{"compound": "cubic FeSi (iron silicide)", "space_group": "#221", "system": "at 9 GPa", "method": "PET-OMAD-S (machine-learned potential)", "vL (polycrystal) [km/s]": 8.219, "transverse sound velocity vt of the polycrystalline aggregate [km/s]": 4.530, "Debye temperature ΘD from the average sound velocity [K]": 701.0, "experiment": "FeSi (B20, P213) at ambient pressure: Debye temperature 680 K (from elastic constants)"}
{"compound": "Ba2Rh2Zn", "space_group": "R-3m", "system": "-2.4% biaxial strain in the (0001) plane", "method": "DFT (PBEsol)", "lowest zone-center optical phonon frequency (negative if imaginary) [cm-1]": 26.95}
{"compound": "rhombohedral ordered Sn0.4Si0.4Ge0.2", "space_group": "#160", "system": "-2.4% uniaxial strain along [0001], other dimensions held", "method": "DFT (r2SCAN)", "lowest zone-center optical phonon frequency (negative if imaginary) [cm-1]": 37.37}
{"compound": "trigonal CdPSb", "space_group": "#156", "method": "optB88-vdW", "elastic tensor component C33 [GPa]": 55.16, "elastic tensor component C44 [GPa]": 19.24, "Poisson's ratio (Voigt–Reuss–Hill average)": 0.294, "vL (polycrystal) [km/s]": 3.271, "transverse sound velocity vt of the polycrystalline aggregate [km/s]": 1.768, "Debye temperature ΘD from the average sound velocity [K]": 201.1}
{"compound": "orthorhombic CGe3PbSi3", "space_group": "#25", "system": "+3.6% biaxial strain in the (100) plane, other dimensions held", "method": "GFN1-xTB (tight binding)", "density of states within about 0.2 eV of the Fermi energy [states/eV per atom]": 0.030, "E_strain [meV per atom]": 28.70, "average of the two in-plane principal stresses (tension taken as positive) [GPa]": 5.444}
{"compound": "monoclinic NaIn2GaBr4 (sodium indium gallium bromide)", "space_group": "#10", "system": "on the lattice of NaIn2GaI4", "method": "hybrid DFT (HSE06)", "calculated electronic band gap [eV]": 2.7}
{"compound": "monoclinic Mg5NiO6 (magnesium nickel oxide)", "space_group": "#12", "method": "hybrid DFT (HSE06)", "E_f [eV atom⁻¹]": -2.6}
{"compound": "Cu7Te", "space_group": "Fm-3m", "method": "GFN1-xTB (tight binding)", "mean atomic volume [Å3/atom]": 15}
{"compound": "RbScC2S4O2", "space_group": "P-1", "method": "DFT (r2SCAN)", "remark": "doubtful: two programs disagree under PBEsol", "frequency of the highest optical mode at Γ in the computed cell [cm-1]": 1427}
{"compound": "orthorhombic intermetallic Ti3MoIr2", "space_group": "#65", "system": "+1% biaxial strain in the (001) plane", "method": "hybrid DFT (HSE06)", "remark": "without LO-TO splitting", "highest-frequency Γ mode without LO–TO splitting [cm-1]": 302}
{"compound": "monoclinic GaMgSe2Te2Tl", "space_group": "#5", "system": "+1.5% shear strain between [001] and [010]", "method": "hybrid DFT (HSE06)", "calculated electronic band gap [eV]": 1.3}
{"compound": "Al5N2P2As", "space_group": "R3m", "method": "DFT (r2SCAN)", "E_f [eV atom⁻¹]": -0.7}
{"compound": "Cs2MgH4", "space_group": "I4/mmm", "system": "+1.6% uniaxial strain along [100]", "method": "SevenNet-l3i5+D3(BJ) (machine-learned potential)", "remark": "without LO-TO splitting", "highest-frequency Γ mode without LO–TO splitting [cm-1]": 1038}
{"compound": "trigonal Al2SSe3Tl2", "space_group": "#156", "method": "DFT (PBEsol)", "lowest zone-center optical phonon frequency (negative if imaginary) [cm-1]": 31.43}
{"compound": "tetragonal intermetallic YPtAuAg", "space_group": "#119", "system": "+0.5% uniaxial strain along [001]", "method": "hybrid DFT (HSE06)", "mean atomic volume [Å3/atom]": 19}
{"compound": "tetragonal TiTa2NbC4 (titanium tantalum niobium carbide)", "space_group": "#123", "method": "DFT (PBEsol)", "remark": "doubtful", "density of states within about 0.2 eV of the Fermi energy [states/eV per atom]": 0.338}